Computed values

We ran r2SCAN on AgAs2InO7 (space group C2/c) and found that its splitting of the top two valence bands is 0.00 eV.
When F8KNp (space group P4/nmm) is calculated with r2SCAN shifted to the HSE06 gap with spin–orbit coupling, the n∞ is 1.86, the high-frequency dielectric constant is 3.45, the index of refraction at 589 nm is 1.98, the birefringence Δn at long wavelengths is 0.016, the birefringence at 589 nm is 0.010 and the Abbe number Vd is 6.4.
We ran r2SCAN on GaIr2Mg3Y3 (space group P-62m) and found that its electronic DOS at the Fermi energy is 0.48 per eV per atom.
When Ag3(NO3)2(N3) (space group Cmc21) is calculated with r2SCAN, the mean Ag Bader volume is 18.9 Å³, the mean N Bader volume is 8.7 Å³ and the mean O Bader volume is 13.1 Å³.
When Mg9Si5 (space group R32) is calculated with r2SCAN shifted to the HSE06 gap, the n∞ is 5.03, the high-frequency dielectric constant is 25.3, the index of refraction at 589 nm is 5.91, the birefringence Δn at long wavelengths is 0.146, the birefringence at 589 nm is 0.749 and the direct absorption onset at α = 1 μm⁻¹ is 0.60 eV.
We ran r2SCAN on Cu9S5 (space group R-3m) and found that its dip position in the reflection spectrum is 440 nm and its reflectivity at the dip is 27 %.
When Y2MgCu3Ge4 (space group P-4m2) is calculated with r2SCAN, the absorptive part ε2 of the interband dielectric function averaged from 800 to 2500 nm is 23.
We ran r2SCAN on the Mössbauer signal from 119Sn nuclei in ordered BaPd2Sn1.5Ge0.5 (space group P-4m2) and found that its ⟨δ⟩ relative to CaSnO3 or SnO2 is 1.96 mm/s.